Calculated properties

revTPSS predicts that monoclinic Cd4 Se3 Te1 (Pm, #6) has a mean atomic volume of 30.6 Å³ per atom.